r2SCAN meta-GGA run on amorphous Al₂O₃–SiO₂–B₂O₃ (60.2 mol% Al₂O₃, 30.5 mol% SiO₂, 9.3 mol% B₂O₃) (remark: a learned potential made the glass) finished: εs = 6.82